Simulation summary

At the DFT-HSE06 level, a substitutional Zn impurity at the Cu site (site 2 of 2) in tetragonal Cu3 Sb1 Te4 in I-42m (1 in 12) (remark: doubtful: it includes the strain energy of another functional's geometry) shows an energy of substitution of -0.41 eV. At the DFT-r2SCAN level, N substituting for O in Sr2TiOsO6 in Fm-3m (1 in 18) shows an energy of substitution of 3.01 eV. At the DFT (LDA) level, Se substituting for Sb in InGa4As4Sb in Imm2 (1 in 5) (remark: doubtful: it includes the strain energy of another functional's geometry) shows an energy of substitution of -0.53 eV. At the optPBE-vdW level, Cd substituting for Al (7-fold site) in LaAl3Ge2 in P63/mmc (1 in 18) (remark: doubtful: it includes the strain energy of another functional's geometry) shows an energy of substitution of 0.45 eV. At the TPSS level, a substitutional Sb impurity at the Se site (site 2 of 2) in monoclinic Pb2 Se1 Te1 in P2/m (1 in 6) (remark: doubtful: it includes the strain energy of another functional's geometry) shows an energy of substitution of 1.82 eV. According to HSE06+D3(BJ), a substitutional Cl impurity at the Se site (site 3 of 4) in orthorhombic Mo1 Se8 Ti2 W1 in Imm2 (1 in 16) (remark: doubtful: it includes the strain energy of another functional's geometry) has an energy of substitution of -0.74 eV. According to DFT-HSE06, Sr substituting for K (6-fold site) in K4PtP2 in R-3m (1 in 16) (remark: doubtful: a missing or small moment may come from starting with too little spin, or none) has an energy of substitution of -1.36 eV. According to DFT-HSE06, a substitutional S impurity at the B site (site 2 of 2) in beta-MoB2 in R-3m (1 in 16) (remark: doubtful: it includes the strain energy of another functional's geometry) has an energy of substitution of 6.32 eV.